Simulation summary

- tetragonal MgSn<sub>3</sub> (I4/mmm, #139): r2SCAN density of electronic states at ε<sub>F</sub> 0.49 per eV per atom
- tetragonal BaSr<sub>3</sub>Mg<sub>4</sub> (P4/mmm, #123): r2SCAN density of electronic states at ε<sub>F</sub> 0.85 per eV per atom
- orthorhombic BaMg<sub>2</sub>Sn<sub>4</sub> (Immm, #71): r2SCAN density of electronic states at ε<sub>F</sub> 0.26 per eV per atom
- Mg3PdCu (Cmcm): r2SCAN density of electronic states at ε<sub>F</sub> 0.30 per eV per atom
- tetragonal La<sub>2</sub>Pd<sub>3</sub>Ge<sub>4</sub>Si (P-4m2, #115): r2SCAN density of electronic states at ε<sub>F</sub> 0.38 per eV per atom
- PdPtB (Pmn21): r2SCAN density of electronic states at ε<sub>F</sub> 0.22 per eV per atom
- orthorhombic Tb<sub>3</sub>Cu<sub>4</sub>Sn<sub>4</sub> (Immm, #71): r2SCAN density of electronic states at ε<sub>F</sub> 0.19 per eV per atom
- Hf3TiCr8 (P3m1): r2SCAN density of electronic states at ε<sub>F</sub> 0.55 per eV per atom
- monoclinic Ba<sub>2</sub>BiCu<sub>2</sub>S<sub>5</sub> (C2/m, #12): r2SCAN density of electronic states at ε<sub>F</sub> 0.45 per eV per atom
- Hf5Al (Cmmm): r2SCAN density of electronic states at ε<sub>F</sub> 0.97 per eV per atom
- rhombohedral SrCa<sub>2</sub>Pt<sub>9</sub> (R-3m, #166): r2SCAN density of electronic states at ε<sub>F</sub> 0.50 per eV per atom
- PaNp2O6 (Immm): r2SCAN+U density of electronic states at ε<sub>F</sub> 0.27 per eV per atom